Simulation summary

When Nb2Hf2CN in #156 is calculated with MACE-MPA-0 (machine-learned potential), the minimum optical phonon frequency ω_min at the Γ point (imaginary modes negative) is 56.10 cm⁻¹. When AuCuSc4Hf2 in #47 (+1.5% [010]/[001] shear strain) is calculated with DFT (PBEsol), the density of states within about 0.2 eV of the Fermi energy is 1.030 states/eV per atom, the strain energy is 0.898 meV per atom and the shear stress τ is 0.939 GPa.